Simulation summary

cubic CsNa<sub>2</sub>P (Fm-3m) by r2SCAN+rVV10 -> atomic volume 26.5 Å^3/atom
hexagonal CuZrNb<sub>2</sub>Se<sub>6</sub> (P6<sub>3</sub>/mcm) by r2SCAN+rVV10 (remark: the magnetic order is undecided) -> magnetization M 0.24 μB/atom